First-principles data

Compound  Space group  Case  Functional  Remark  Result
N on O's site near the interface of amorphous Al2O3 on amorphous InGaZnO4  -  1.4 Å into the amorphous Al2O3 from interface 2, at a site bonded to 3 Al  TASK  one site in one model; one charge is only metastable; the glass itself may hold the carrier; the same calculation in HSE06 missed its lab check  ε(+1/0) − E_VBM, a-InGaZnO4 -0.45 eV
SiCl2N(CH3)2* on ScSi(010) (Sc/Si termination, cell with c < a < b)  -  -  rev-vdW-DF2  some starts fell apart, so it may be short-lived  Bader charge on the adsorbate (net) -1.05 e; adsorbate-induced work function change, one adsorbate per 1.16 nm² 0.68 eV; ω_max of the adsorbate (harmonic) 3031 1/cm
amorphous ternary oxide containing gallium and zinc in a mole ratio of 5 to 1  -  O atom (neighbours Ga at 1.87 Å (which has 4 O), Ga at 1.96 Å (5 O), Ga at 2.00 Å (4 O), Ga at 2.25 Å (5 O); 2.92 Å from the defect) at an O vacancy (charge +2; the missing O was bonded to 3 Ga; nearest metals Ga at 2.3 Å, Ga at 2.3 Å, Ga at 2.9 Å, Ga at 3.0 Å and Zn at 3.3 Å)  r2SCAN  such values missed their lab check; a learned potential made the glass; includes a lasting rearrangement of the glass  NQCC C_Q for ¹⁷O 3.25 MHz; quadrupolar asymmetry parameter ηQ 0.35
C  Fd-3m  Be on C's site next to a vacancy of C, charge -2, spin 1, about C3v symmetry, nucleus: C with 4 C at 1.52 to 1.56 Å, 1.52 Å from the atom with the most spin, mean of 3 alike  HSE06  -  ¹³C Fermi contact term a -8.80 MHz; dipolar part of the ¹³C hyperfine interaction, (A∥ − A_iso)/2 0.58 MHz; Voronoi spin population of the atom -0.006 electrons; site-projected net spin of s character (PAW sphere) -0.003 electrons; net p-electron spin within the atom's projector augmented-wave sphere -0.012 electrons